Calculated properties

1. Ga3N2P(10-10) surface (P31m), 5.1 Å film: HSE06 surface energy 0.88 J/m2
2. Sn2GeSi2(110) surface (C2/m), 8.2 Å film, hydrogen-capped: MACE-MPA-0 (machine-learned potential) surface energy relative to the bulk and H2 molecules 0.220 J/m²
3. TaNbMoMn(110) surface (P4mm), 13.2 Å film: MS0 calculated band gap 0.00 eV
4. Ag3Cu4(010) surface (Cm), 4.1 Å film: r2SCAN density of states within about 0.2 eV of the Fermi level 0.300 states/eV per atom
5. Hf2ZrSnS8 (C2/m): PET-MAD-S 1.6+D3(BJ) (machine-learned potential) formation energy -1.56 eV/atom
6. Zr3NbCu2(110) surface (P4/mmm), 9.3 Å film: HSE06 (remark: doubtful: it includes the strain energy of another functional's geometry) surface energy 1.69 J/m2
7. ZnGeSbAs (I2_12_12_1): PBEsol mean distance from Sb to its 4 nearest neighbours 2.608 Å
8. MgScHfFe(110) surface (P4mm), 10.8 Å film: HSE06 (remark: doubtful: it includes the strain energy of another functional's geometry) surface energy 1.46 J/m2
9. CuZnBi(110) surface (F-43m), 6.6 Å film: BEEF-vdW density of states within about 0.2 eV of the Fermi level 0.311 states/eV per atom
10. CaCu2Si (P6_3/mmc): PET-OMAD-S (machine-learned potential) elastic constant C44 20.81 GPa, Poisson's ratio (Hill average) 0.239, longitudinal speed of sound in a polycrystal 5.106 km/s, transverse speed of sound in a polycrystal 2.989 km/s, elastic Debye temperature 380.5 K
11. Mg2Y3CrS8 (R-3m), neutral Mg vacancy, 28-atom cell: r2SCAN calculated widest gap near the Fermi level 1.083 eV, calculated gap between filled and empty levels 0.000 eV
12. Ti2TaMn (P4/mmm), (110) surface, 12.6 Å film: optB88-vdW density of states within about 0.2 eV of the Fermi level 0.979 states/eV per atom
13. V2IrTe6 (C2/m), (010) surface, 7.9 Å film: PBEsol surface energy 0.89 J/m2
14. BaAu2SnSb(100) surface (I-4m2), 4.7 Å film: MGGAC density of states within about 0.2 eV of the Fermi level 0.429 states/eV per atom
15. Ta3Nb4Fe (P4/mmm): PBEsol lattice constant a 3.214 Å, lattice constant c 12.91 Å
16. rock-salt InN (Fm-3m), Mg substituting for In, 12.5% Mg: PBEsol density of states within about 0.4 eV of the Fermi level 0.411 states/eV per atom
17. PdP2S6 (C2), 2D sheet, 1 layer: r²SCAN+D3(BJ) formation energy -0.26 eV/atom
18. melilite-type Ba2CuGe2O7, N on the O site (next to 2 Ge), 1 in 28: r2SCAN net spin moment of the cell 5 μB, largest spin moment on one atom 0.712 μB
19. InAl2As3 (Pmn21), Pb substituting for In, 1 in 4: PBEsol (remark: doubtful) substitution energy 1.25 eV
20. Ag2ZrCl6 (R-3), (10-11) surface, 10.9 Å film: mBEEF electron affinity 4.49 eV
21. Ta14SiGe (Cmmm): r2SCAN density of states within about 0.4 eV of the Fermi level 0.893 states/eV per atom, energy of mixing from Ta7Ge and Ta7Si in the I4/mmm structure 0.248 meV/atom
22. Ag2Cu3In(010) surface (Cm), 9.1 Å film: LDA (remark: doubtful: it includes the strain energy of another functional's geometry) surface energy 1.39 J/m2
23. BaH4O2Br2(001) surface (C2/c), 3.8 Å film: HSE12s calculated smallest direct gap 5.446 eV
24. ZrGa2Al(100) surface (I-4m2), 5.8 Å film: MS-B86bl (remark: doubtful: it includes the strain energy of another functional's geometry) surface energy 1.68 J/m2